{"formula": "BiSbTa2Se8", "case": "ultrathin sheet", "xc": "PET-MAD-S 1.6 (machine-learned potential)", "energy of mixing from SbTaSe4 and BiTaSe4 as such sheets [meV/atom]": 0.505}